First-principles data

[r²SCAN ΔSCF] amorphous InGaZnO4, O atom (of a hydroxyl; neighbours Ga at 1.95 Å (which has 4 O), Ga at 2.07 Å (5 O), In at 2.53 Å (6 O); H at 0.981 Å; 0.98 Å from the defect) at interstitial H (charge -1; as a hydroxyl; nearest metals Ga at 2.5 Å, Ga at 2.5 Å, Zn at 2.6 Å, Zn at 3.0 Å and In at 3.3 Å) (remark: a learned potential made the glass; it may ionize in a larger cell; metals trap two of the electrons, and in HSE06 such forms are almost never as stable as charge +1; includes a lasting rearrangement of the glass; without the cell's charged background, about 0.2 eV higher per unit of positive charge): oxygen 1s core-level binding energy minus its mean value in the film without defects = 1.54 eV